Within r²SCAN+D3(BJ), Rb2P5N (Fmmm) (remark: doubtful: the cell and its end members may not have kept one structure) is found to have an energy of mixing from RbN3 and RbP3 in the I4/mcm structure of 12.81 meV/atom.